Simulation summary

| formula | space group | case | theory | remark | work function [eV] |
|---|---|---|---|---|---|
| (010)-oriented RuIrCo3 surface | Imm2 | 3.5 Å film | HSE06 | doubtful: the cells may be in different spin or electronic states, so their differences needn't come from the stated change | 4.54 |
| LaRhPdSbAs | - | thin (100)-oriented layer, about 9 Å thick (on the ordered crystal's own axes), with Ir for the outermost Rh | LDA | - | 4.36 |
| (110)-oriented BaCd surface | Pm-3m | 5.9 Å film | r2SCAN | - | 2.43 |
| Ag8In3 | C2/m | (100) surface, 4.5 Å film | r2SCAN+D3(BJ)-ATM+SOC | - | 4.11 |
| YScIrZn | - | thin (110)-oriented layer, about 10 Å thick, with Zr for the outermost Sc | BEEF-vdW | - | 3.57 |
| (100)-oriented ZrTiAs surface | I4/mmm | 3.7 Å film | PBEsol | - | 3.74 |
| (110)-oriented Rh2Cu5 surface | C2/c | 8.3 Å film | r2SCAN | - | 4.77 |
| (001)-oriented VPd2NiGe2 surface | P21/m | 7.2 Å film | PBEsol | - | 4.45 |
| (100)-oriented CaMgSb2 surface | Pmmn | 6.5 Å film | PBEsol | - | 4.26 |
| (10-11)-oriented IrPd2Sn4 surface | R-3m | 10.8 Å film | PBEsol | - | 4.32 |
| LaNiGe3 | I4mm | (100) surface, 4.4 Å film | HSE06 | - | 4.28 |
| (10-10)-oriented LaAg3Zn2 surface | P63/mmc | 3.9 Å film | r2SCAN | - | 3.80 |